{"formula": "(11-20)-oriented ThPb surface", "sg": "R-3m, rhombohedral", "case": "thickness t = 3.5 Å", "xc": "r²SCAN+SOC", "DOS within ~0.2 eV of EF [states/eV per atom]": 0.612}
{"formula": "(010)-oriented AgCu4Al5 surface", "sg": "Cm, monoclinic", "case": "thickness t = 6.1 Å", "xc": "PBEsol+D3(BJ)", "DOS within ~0.2 eV of EF [states/eV per atom]": 0.301}
{"formula": "LaCuSb2", "sg": "P4/nmm", "case": "(100) surface, 8.7 Å film", "xc": "DFT (PBEsol)", "DOS within ~0.2 eV of EF [states/eV per atom]": 0.376}
{"formula": "HfTa2Nb2C5", "sg": "Cm", "case": "(010) surface, 4.5 Å film", "xc": "DFT (PBEsol)", "DOS within ~0.2 eV of EF [states/eV per atom]": 0.334}
{"formula": "(10-10)-oriented In2BiTe3 surface", "sg": "P-3m1, trigonal", "case": "thickness t = 15.3 Å", "xc": "DFT (PBE)", "remark": "doubtful", "DOS within ~0.2 eV of EF [states/eV per atom]": 0.312}
{"formula": "C54 TiSi2", "sg": "Fddd", "xc": "DFT-LDA", "DOS within ~0.2 eV of EF [states/eV per atom]": 0.376}
{"formula": "(10-10)-oriented CuAl3 surface", "sg": "P-3m1, trigonal", "case": "thickness t = 9.6 Å", "xc": "DFT (PBE)", "DOS within ~0.2 eV of EF [states/eV per atom]": 0.319}
{"formula": "Heusler LiPd2Ge", "xc": "DFT (PBEsol)", "DOS within ~0.2 eV of EF [states/eV per atom]": 0.445, "average vF [10⁵ m/s]": 7.159}
{"formula": "(101)-oriented CoNiSi4 surface", "sg": "P4/mmm, tetragonal", "case": "thickness t = 12.3 Å", "xc": "DFT (PBE)", "DOS within ~0.2 eV of EF [states/eV per atom]": 0.256}
{"formula": "PdAu", "sg": "R-3m, rhombohedral", "xc": "revPBE", "DOS within ~0.2 eV of EF [states/eV per atom]": 0.588, "average vF [10⁵ m/s]": 5.455}
{"formula": "elemental lead (Pb)", "case": "(0001)-oriented slab, ~12 Å thick, outermost Pb replaced by Ge", "xc": "DFT (PBEsol)", "DOS within ~0.2 eV of EF [states/eV per atom]": 0.468}
{"formula": "FeB-type TiSi", "sg": "Pnma", "case": "(001) surface, 12.5 Å film", "xc": "DFT (PBE)", "DOS within ~0.2 eV of EF [states/eV per atom]": 0.805}
{"formula": "NbWS4", "sg": "Cm", "xc": "DFT-LDA", "DOS within ~0.2 eV of EF [states/eV per atom]": 0.456}
{"formula": "(100)-oriented CaCoNiAs2 surface", "sg": "I-4m2, tetragonal", "case": "thickness t = 8.0 Å", "xc": "WC", "DOS within ~0.2 eV of EF [states/eV per atom]": 0.686}
{"formula": "HfTaTe4", "sg": "P2/m", "xc": "PBE+D3(BJ)", "DOS within ~0.2 eV of EF [states/eV per atom]": 0.492}
{"formula": "(110)-oriented GeNiSi surface", "sg": "F-43m, cubic", "case": "thickness t = 7.9 Å", "xc": "DFT (PBEsol)", "DOS within ~0.2 eV of EF [states/eV per atom]": 0.298}
{"formula": "elemental ruthenium (Ru)", "case": "(111)-oriented slab, ~11 Å thick, outermost Ru replaced by Cu", "xc": "DFT (PBE)", "DOS within ~0.2 eV of EF [states/eV per atom]": 0.927}
{"formula": "(001)-oriented B31 nickel monosilicide surface", "case": "thickness t = 8.4 Å", "xc": "r2SCAN meta-GGA", "DOS within ~0.2 eV of EF [states/eV per atom]": 0.442}
{"formula": "(10-10)-oriented CoCu surface", "sg": "P-3m1, trigonal", "case": "thickness t = 4.4 Å", "xc": "DFT (PBE)", "DOS within ~0.2 eV of EF [states/eV per atom]": 0.904, "spin polarization near EF [%]": -67.83, "largest on-site spin moment [μ_B]": 1.851}
{"formula": "(100)-oriented CaNi2As2 surface", "sg": "I4/mmm, tetragonal", "case": "thickness t = 4.1 Å", "xc": "DFT (PBE)", "DOS within ~0.2 eV of EF [states/eV per atom]": 0.551}
{"formula": "(010)-oriented TiMoAl6 surface", "sg": "C2/m, monoclinic", "case": "thickness t = 5.7 Å", "xc": "DFT-LDA", "DOS within ~0.2 eV of EF [states/eV per atom]": 0.644}
{"formula": "chromium monosilicide (CrSi)", "sg": "P63/mmc, hexagonal", "case": "(11-20) facet, thickness t = 6.2 Å", "xc": "DFT (PBE)", "remark": "doubtful", "DOS within ~0.2 eV of EF [states/eV per atom]": 0.910}
{"formula": "(10-10)-oriented 1T-nickel ditelluride surface", "sg": "P-3m1, trigonal", "case": "thickness t = 10.0 Å", "xc": "DFT (PBE)", "remark": "doubtful", "DOS within ~0.2 eV of EF [states/eV per atom]": 0.519}
{"formula": "L10 AuCu", "sg": "P4/mmm", "xc": "DFT (PBEsol)", "DOS within ~0.2 eV of EF [states/eV per atom]": 0.306, "average vF [10⁵ m/s]": 10.71}
{"formula": "(110)-oriented ordered Zr0.5Ti0.5N surface", "sg": "P4/mmm, tetragonal", "case": "thickness t = 11.0 Å", "xc": "DFT (PBEsol)", "DOS within ~0.2 eV of EF [states/eV per atom]": 0.402}
{"formula": "1T-platinum(IV) selenide", "sg": "P-3m1, trigonal", "case": "two-dimensional (2D) nanosheet, N = 3 layers", "xc": "r²SCAN+rVV10", "remark": "doubtful", "DOS within ~0.2 eV of EF [states/eV per atom]": 0.120}
{"formula": "radium (Ra)", "sg": "Im-3m, cubic", "case": "(110) facet, thickness t = 17.9 Å", "xc": "r²SCAN+SOC", "DOS within ~0.2 eV of EF [states/eV per atom]": 1.083}
{"formula": "(110)-oriented β-NiMn surface", "case": "thickness t = 4.1 Å", "xc": "DFT (PBEsol)", "DOS within ~0.2 eV of EF [states/eV per atom]": 0.648, "spin polarization near EF [%]": -24.57, "largest on-site spin moment [μ_B]": 3.599}
{"formula": "(10-10)-oriented TiNbC2 surface", "sg": "R-3m, rhombohedral", "case": "thickness t = 5.4 Å", "xc": "r2SCAN meta-GGA", "DOS within ~0.2 eV of EF [states/eV per atom]": 0.571}
{"formula": "(110)-oriented CsCl-type LuAu surface", "case": "thickness t = 12.3 Å", "xc": "r2SCAN meta-GGA", "remark": "doubtful", "DOS within ~0.2 eV of EF [states/eV per atom]": 0.570}
{"formula": "TeSe", "sg": "P4/mmm", "case": "(110) surface, 11.5 Å film", "xc": "PW91", "remark": "doubtful", "DOS within ~0.2 eV of EF [states/eV per atom]": 0.600}
{"formula": "LiYAlSi2", "sg": "Imm2, orthorhombic", "xc": "DFT (PBE)", "DOS within ~0.2 eV of EF [states/eV per atom]": 0.466}